1. Po3Bi2 (space group R-3m), 2D slab, 3-layer-thick film: r²SCAN+D3(BJ) cleavage energy 0.41 J/m²
2. SiTe (space group R-3m), sheet, 1 layer: LDA cleavage energy 0.20 J/m²
3. IrSnSe4 (space group C2/m), 2D slab, 2-layer-thick film: rVV10 cleavage energy 0.50 J/m²
4. Hf4ZrSe10 (space group C2/m), 2D slab, 1L: r²SCAN+D3(BJ) cleavage energy 0.34 J/m²